Calculated properties

Calculations on HfCl4 adsorbed on a full inhibitor layer of 1-hexene (bound by BuCHCH2 → C6H11* + ½ H2; 4.4 per nm²), less one molecule per cell, on clean ruthenium (0001) surface (1.57 nm² of surface per supercell) with r2SCAN+rVV10 (remark: it binds more strongly between the inhibitors) yield a d_min(Hf_molecule–H_inhibitor) of 3.07 angstrom, a Δz of the precursor's Hf from the undisturbed layer's top heavy atom, positive above it of -1.6 angstrom and a net charge of the adsorbed molecule by Bader charge analysis of -0.02 e.